Calculated properties

[r2SCAN+rVV10] NiZnSn (space group F4̄3m): spin polarisation of the current, negative for the minority spin = 0.00 %, root-mean-square Fermi velocity = 10.13 10⁵ m/s, lowest plasma frequency of any direction = 8.10 eV, resistivity times mean free path = 7.6 10⁻¹⁶ Ω m², resistivity times mean free path, along the best axis = 7.6 10⁻¹⁶ Ω m², resistivity times mean free path, along the worst axis = 7.6 10⁻¹⁶ Ω m²
[DFT (r2SCAN)] NbMo₄ (space group C2/m): spin polarisation of the current, negative for the minority spin = 0.00 %, lowest plasma frequency of any direction = 7.55 eV, highest plasma frequency of any direction = 7.81 eV, resistivity times mean free path = 7.6 10⁻¹⁶ Ω m², resistivity times mean free path, along the best axis = 7.1 10⁻¹⁶ Ω m², resistivity times mean free path, along the worst axis = 7.8 10⁻¹⁶ Ω m²
[DFT (r2SCAN)] Sr3In3Ga2 (space group Cmcm): spin polarisation of the current, negative for the minority spin = 0.00 %, lowest plasma frequency of any direction = 2.05 eV, highest plasma frequency of any direction = 3.49 eV, resistivity times mean free path = 39.9 10⁻¹⁶ Ω m², resistivity times mean free path, along the best axis = 22.2 10⁻¹⁶ Ω m², resistivity times mean free path, along the worst axis = 67.7 10⁻¹⁶ Ω m²
[DFT (r2SCAN)] Hf₂Ga₃ (space group Fdd2): spin polarisation of the current, negative for the minority spin = 0.00 %, lowest plasma frequency of any direction = 2.88 eV, highest plasma frequency of any direction = 4.31 eV, resistivity times mean free path = 19.1 10⁻¹⁶ Ω m², resistivity times mean free path, along the best axis = 13.4 10⁻¹⁶ Ω m², resistivity times mean free path, along the worst axis = 25.7 10⁻¹⁶ Ω m²
[r2SCAN+rVV10] HgTi₅S₈ (space group C2/m): spin polarisation of the current, negative for the minority spin = 0.00 %, root-mean-square Fermi velocity = 1.96 10⁵ m/s, lowest plasma frequency of any direction = 0.85 eV, resistivity times mean free path = 47.2 10⁻¹⁶ Ω m², resistivity times mean free path, along the best axis = 30.2 10⁻¹⁶ Ω m², resistivity times mean free path, along the worst axis = 129.1 10⁻¹⁶ Ω m²
[DFT (r2SCAN)] TaGa (space group Cmcm): spin polarisation of the current, negative for the minority spin = 0.00 %, lowest plasma frequency of any direction = 3.03 eV, highest plasma frequency of any direction = 3.59 eV, resistivity times mean free path = 27.3 10⁻¹⁶ Ω m², resistivity times mean free path, along the best axis = 25.3 10⁻¹⁶ Ω m², resistivity times mean free path, along the worst axis = 28.5 10⁻¹⁶ Ω m²
[r2SCAN+rVV10] Lu₂NiSn₂ (space group C2/m): spin polarisation of the current, negative for the minority spin = 0.00 %, root-mean-square Fermi velocity = 3.36 10⁵ m/s, lowest plasma frequency of any direction = 2.54 eV, resistivity times mean free path = 21.9 10⁻¹⁶ Ω m², resistivity times mean free path, along the best axis = 19.2 10⁻¹⁶ Ω m², resistivity times mean free path, along the worst axis = 26.2 10⁻¹⁶ Ω m²
[DFT (r2SCAN)] Pt2CuBe (space group P4/mmm): spin polarisation of the current, negative for the minority spin = 0.00 %, lowest plasma frequency of any direction = 6.87 eV, highest plasma frequency of any direction = 6.90 eV, resistivity times mean free path = 9.3 10⁻¹⁶ Ω m², resistivity times mean free path, along the best axis = 9.0 10⁻¹⁶ Ω m², resistivity times mean free path, along the worst axis = 9.5 10⁻¹⁶ Ω m²
[DFT (r2SCAN)] cubic titanium(IV) carbide: spin polarisation of the current, negative for the minority spin = 0.00 %, lowest plasma frequency of any direction = 3.83 eV, highest plasma frequency of any direction = 3.83 eV, resistivity times mean free path = 23.3 10⁻¹⁶ Ω m², resistivity times mean free path, along the best axis = 23.3 10⁻¹⁶ Ω m², resistivity times mean free path, along the worst axis = 23.3 10⁻¹⁶ Ω m²
[r2SCAN+rVV10] K2Sb3S6 (space group C2/m): spin polarisation of the current, negative for the minority spin = 0.00 %, root-mean-square Fermi velocity = 2.26 10⁵ m/s, lowest plasma frequency of any direction = 0.51 eV, resistivity times mean free path = 37.6 10⁻¹⁶ Ω m², resistivity times mean free path, along the best axis = 25.1 10⁻¹⁶ Ω m², resistivity times mean free path, along the worst axis = 379.5 10⁻¹⁶ Ω m²
[DFT (r2SCAN)] ScHfN₂ (space group P6₃/mmc): spin polarisation of the current, negative for the minority spin = -1 %, lowest plasma frequency of any direction = 3.83 eV, highest plasma frequency of any direction = 4.86 eV, resistivity times mean free path = 14.2 10⁻¹⁶ Ω m², resistivity times mean free path, along the best axis = 10.4 10⁻¹⁶ Ω m², resistivity times mean free path, along the worst axis = 17.4 10⁻¹⁶ Ω m²
[DFT (r2SCAN)] KBaBi₂O₆ (space group I4̄2m): spin polarisation of the current, negative for the minority spin = 0.00 %, lowest plasma frequency of any direction = 3.81 eV, highest plasma frequency of any direction = 3.90 eV, resistivity times mean free path = 36.7 10⁻¹⁶ Ω m², resistivity times mean free path, along the best axis = 35.9 10⁻¹⁶ Ω m², resistivity times mean free path, along the worst axis = 37.1 10⁻¹⁶ Ω m²
[DFT (r2SCAN)] Sb₄AsTe₇ (space group P3̄m1): spin polarisation of the current, negative for the minority spin = 0.00 %, lowest plasma frequency of any direction = 1.87 eV, highest plasma frequency of any direction = 2.78 eV, resistivity times mean free path = 38.3 10⁻¹⁶ Ω m², resistivity times mean free path, along the best axis = 32.8 10⁻¹⁶ Ω m², resistivity times mean free path, along the worst axis = 57.7 10⁻¹⁶ Ω m²
[DFT (r2SCAN)] Ag₃Al (space group P6₃/mmc): spin polarisation of the current, negative for the minority spin = 0.00 %, lowest plasma frequency of any direction = 7.49 eV, highest plasma frequency of any direction = 8.78 eV, resistivity times mean free path = 9.5 10⁻¹⁶ Ω m², resistivity times mean free path, along the best axis = 8.1 10⁻¹⁶ Ω m², resistivity times mean free path, along the worst axis = 10.4 10⁻¹⁶ Ω m²
[DFT (r2SCAN)] LiSc₂Ir (space group Fm3̄m): spin polarisation of the current, negative for the minority spin = 0.00 %, lowest plasma frequency of any direction = 4.01 eV, highest plasma frequency of any direction = 4.01 eV, resistivity times mean free path = 13.2 10⁻¹⁶ Ω m², resistivity times mean free path, along the best axis = 13.2 10⁻¹⁶ Ω m², resistivity times mean free path, along the worst axis = 13.2 10⁻¹⁶ Ω m²
[DFT (r2SCAN)] V₄SiN₃ (space group Cmcm): spin polarisation of the current, negative for the minority spin = 0.00 %, lowest plasma frequency of any direction = 1.68 eV, highest plasma frequency of any direction = 2.31 eV, resistivity times mean free path = 22.1 10⁻¹⁶ Ω m², resistivity times mean free path, along the best axis = 17.3 10⁻¹⁶ Ω m², resistivity times mean free path, along the worst axis = 31.1 10⁻¹⁶ Ω m²